First-principles data

* the gas-phase ligand exchange Ti(CH3)Cl3 + Al(C2H5)3 → Ti(C2H5)(CH3)Cl2 + Al(C2H5)2Cl: PBE0-D3(BJ)//ωB97X-D3(BJ) (remark: not checked against measurements; DFT didn't confirm the whole path; a lower saddle may exist) singlet TS enthalpy at 298 K with respect to the isolated reactants (step 1 of 2) -28.1 kJ/mol